According to DFT (r2SCAN), the (10-10) face of Th2PbC (P63/mmc) has an electron work function of 2.9 eV.

According to DFT (r2SCAN), the (1 1 1) face of MnAl3 (I4/mmm) has a surface energy σ of 1.1 J/m².

According to an optimally tuned hybrid (PBE-based, with a spin-orbit correction), KBi5S8 (Cm) has a calculated lowest direct band gap minus fundamental band gap from the optimally tuned hybrid of 0.15 eV.

According to DFT (r2SCAN), CuAu-ordered In0.5Al0.5As has a modulus of elasticity in shear of 36 GPa and an E of 91 GPa.

According to strained cells' stresses (r2SCAN), LaMg2ZnP3 (P63/mmc) has a P-wave modulus M as provided to AMSET of 120 GPa.

At the the Boltzmann equation for a metal (on r2SCAN's electron-phonon coupling, with PBEsol's spin-orbit correction) level, PtGe2 (Pnnm) shows an electron MFP at 300 K of 6.9 nm, a phonon-limited electrical resistivity at 300 K of 31.24 μΩ-cm, a r2SCAN resistivity of a square wire of width 8 nm at 300 K, including any spin-orbit correction of 35.3 μΩ-cm, a Drude relaxation time at 300 K (r2SCAN, with any spin-orbit correction) of 10.1 fs, a resistivity along the most resistive direction divided by that along the least resistive (r²SCAN, any spin-orbit correction included) of 2.26 and a r2SCAN electron-phonon resistivity at 300 K in the lowest-resistivity direction, including any SOC correction of 21.14 μΩ-cm. When it is measured, the resistivity is 28.2 μΩ cm.

According to Boltzmann transport at a constant relaxation time (r2SCAN's bands fitted to HSE06's, with spin-orbit coupling), Bi4SnTe7 (P-3m1) (temperature: 600, bands: hse06) has a S (undoped, T = 600 K) of 76 μV/K.

At the DFT (r2SCAN) level, Sc3ZrN3 (C2/m) shows an E_form of -1.8 eV atom⁻¹.